{"compound": "Rb2NiAs2", "space_group": "Cmcm", "method": "DFT (r2SCAN)", "V/N [Å3/atom]": 29}